First-principles data

transition-state theory on HSE06-D3(BJ)//r²SCAN+rVV10 gives the reaction [C2H2N3]* + Mo(CO)6 → [C2H2N3]Mo(CO)5* + CO at a full inhibitor layer of 1,2,4-triazole (bound by triazole + OH* → C2H2N3* + H2O; 3.4 per nm²) on amorphous SiO₂ surface bearing 4.1 OH groups per nm² (at a gas pressure of 10 Pa, in a 1.45 nm² simulation cell) (remark: not checked against measurements; one patch of a glass that a learned potential made; the slab has a lower form; with estimated vibrations) a Arrhenius activation energy of desorption of the gaseous product (250 °C) of 0.11 eV and a log10 of the rate constant of desorption of the gaseous product in s⁻¹ (250 °C) of 12.4.